First-principles data

crystal	space group	functional	density [g/cm³]	mean distance to the nearest neighbour [Å]	lattice constant a [Å]	lattice constant c [Å]	mean distance from the S site to its 4 nearest neighbours [Å]	experiment
BeS	P4$_{2}$/mnm	r²SCAN	2.259	2.087	5.907	3.460	2.110	BeS (ZnS type, F-43m): density = 2.36 g/cm³